Calculated properties

formula; space group; system; functional; remark; result
Sc3Si2; P4/mbm; Si-site Al, on 1 of 12 sublattice sites; HSE06; -; substitutional energy 1.1 eV
C15 Ni2Sc; -; Sc-site Hf, on 1 of 8 sublattice sites; GGA-PBEsol; doubtful: the average over energy may be far from the value at the Fermi level itself, and can even change the other way; mean density of states in a window of roughly ±0.4 eV centred on EF 0.777 states/eV per atom
CdCu2GeS3Se; Cm; Cd-site Ag, on 1 of 4 sublattice sites; GGA-PBEsol; -; substitutional energy 1.0 eV
Mn6PdRh5 (010); Cmmm; 6.4 Å thick film; HSE06; -; net magnetic moment μ 2.5 μB per atom
Ge3LaOs (100); I4mm; 4.4 Å thick film; rMS-RPBEl; -; calculated VBM–CBM gap 0.0 eV
YCd3; Immm; -; r²SCAN; -; calculated VBM–CBM gap 0.0 eV
Nb2S5SeW; Cm; neutral vacancy on the W sublattice, 36-site supercell, all Δμ = 0 relative to the elemental phases; HSE06+D3(BJ); doubtful: it includes the strain energy of another functional's geometry; ΔEf 6.0 eV
GeLaO5Sc; C2/c; La-site Y, on 1 of 4 sublattice sites; DD-r2SCANH; -; "calculated maximum gap around the Fermi energy 6.830 eV; calculated gap between the highest occupied and lowest unoccupied levels 6.830 eV"
AlGa4La5 (101); P4/mmm; 3.6 Å thick film; GGA-PBEsol; -; surface energy 1.2 J m⁻²
CaFeMnSi2 (100); I-4m2; 5.8 Å thick film; MACE-MPA-0 (machine-learned potential); -; surface energy 1.5 J m⁻²
S2Zr5 (001); C2/c; 15.9 Å thick film; HSE06; doubtful: it includes the strain energy of another functional's geometry; surface energy 1.7 J m⁻²
MgPd6Ga8; -; (10-11) film, about 12 Å thick (on the ordered crystal's own axes), with In for the outermost Ga; LDA; -; workfunction 4.4 eV
GaNiZr4 (100); I422; 10.0 Å thick film; GGA-PBEsol; -; workfunction 3.2 eV
CaInBr3; -; (010) film, about 14 Å thick; TASK; -; EA 1.9 eV
Sb5ScSe6Te3; Cm; atomically thin sheet, layer count 1; TM; -; calculated VBM–CBM gap 0.9 eV
AlMoRu2; P4/mmm; -; r²SCAN; -; E_form -0.4 eV/atom